First-principles data

Calculations on Cd2SnBr6 [C2/m] with PET-MAD-S 1.6+D3(BJ) (machine-learned potential) yield a Hill shear modulus of 9.04 GPa, a VRH Young's modulus of 23.26 GPa and a Poisson's ratio (Hill) of 0.287.
With DFT-HSE06, we obtain for the (100) K2CdCl4 surface [C2/m] (film thickness 11.5 Å) a calculated smallest direct gap of 5.276 eV.
With SCAN+rVV10, we obtain for a V_La (q = 0) center (next to 16 Al) in La2AgAl7 [P4mm] (40-atom host supercell, chemical potentials taken from the elemental phases) (remark: doubtful: it includes the strain energy of another functional's geometry) a defect formation enthalpy ΔH_f of 3.89 eV.
With DFT-r2SCAN, we obtain for Mo substituting for V in VSe [Cmcm] (1 in 16) a cell length a of 3.840 angstrom, a unit cell dimension b of 6.359 angstrom, a cell parameter along the c axis of 6.037 angstrom, a doped-site bond distance d_avg, averaged over the 6 nearest neighbours of 2.647 angstrom and a lattice volume change on a per-atom basis of -0.242 %.
With r²SCAN+SOC, we obtain for a V_As (q = 0) center (site 1 of 2) in Y4As3Sb [Cmmm] (32-atom simulation cell) a DOS near E_F (about ±0.4 eV) of 0.163 states/eV per atom.
Calculations on Hf2ZrRhAu2Al3 [Amm2] with DFT-HSE06 (remark: doubtful: it includes the strain energy of another functional's geometry) yield a formation energy of -0.83 eV/atom.
Calculations on the (11-20) surface of Ti4InGeN2 [P-6m2] (4.5 Å film) with DFT-PBEsol yield a surface energy γ of 2.06 J m⁻².
With DFT-r2SCAN, we obtain for the (010) surface of TiCoNi4Al4 [Cm] (6.1 Å film) a surface energy γ of 1.88 J m⁻².
Calculations on strontium pyrophosphate [C2/m] with DFT-PBEsol yield a bulk modulus of 82 GPa.
Calculations on Ti2ZnN [P6_3/mmc] with vdW-DF-cx yield a DOS near E_F (about ±0.4 eV) of 0.546 states/eV per atom.
Calculations on the (010) Pd5Ag surface [Cmmm] (film thickness 5.9 Å) with DFT-r2SCAN yield a work function φ of 5.11 eV.
With EAM (force field), we obtain for Ta3Al2 [P4/mbm] a cell volume per atom of 17.5 A^3/atom.
With MACE-MPA-0 (machine-learned potential), we obtain for the (001) NbRhNi2 surface [Pmmn] (film thickness 4.6 Å) a surface energy γ of 2.35 J m⁻².
Calculations on a Si_O center in nickel oxide [R-3m] (site fraction 1/32) with DFT-PBEsol yield a cell length a of 2.941 angstrom, a cell parameter along the c axis of 7.107 angstrom, a doped-site bond distance d_avg, averaged over the 6 nearest neighbours of 2.113 angstrom and a lattice volume change on a per-atom basis of 1.495 %.
Calculations on the (10-10) NbCrP surface [P-62m] (film thickness 22.1 Å) with DFT-PBEsol yield a surface energy γ of 2.68 J m⁻².
Calculations on WNiP [P31m] with TM yield a DOS near E_F (about ±0.4 eV) of 0.584 states/eV per atom.
With DFT-PBEsol, we obtain for the (100) surface of ScAlGe [P4/nmm] (3.9 Å film) a DOS near E_F (about ±0.2 eV) of 0.822 states/eV per atom.
With DFT-HSE06, we obtain for Be substituting for Mg in MgPdF6 [R-3] (1 in 4) a calculated largest eigenvalue gap in the neighborhood of the Fermi level of 3.974 eV and a calculated E_gap (HOMO-LUMO) of 3.974 eV.
With MACE-MPA-0 (machine-learned potential), we obtain for Bi3TeSe3 [P21/m] (remark: doubtful: it relaxed to a cell whose proportions differ from the given one's by over 8%) a cell volume per atom of 33.8 A^3/atom.
Calculations on the (100) MgZn2Se3 surface [I-4m2] (film thickness 6.1 Å) with r²SCAN+D3(BJ) yield an electron affinity χ of 3.38 eV.
Calculations on the (110) Zr3ZnN surface [Cmcm] (film thickness 9.5 Å) with DFT-PBEsol yield a work function φ of 3.31 eV.
Calculations on the (11-20) surface of YAgSe2 [P-3m1] (12.1 Å film) with mBEEF yield a valence band maximum below the vacuum level of 5.68 eV.
With DFT-r2SCAN, we obtain for La6In2GaGe [F222] (remark: doubtful: the cell and its end members may not have kept one structure) an E_mix (ref. La3InGa and La3InGe, both Fmmm) of -2.765 meV/atom.
Calculations on Y5Ag [P4/mmm] with SOGGA yield a DOS near E_F (about ±0.2 eV) of 1.542 states/eV per atom.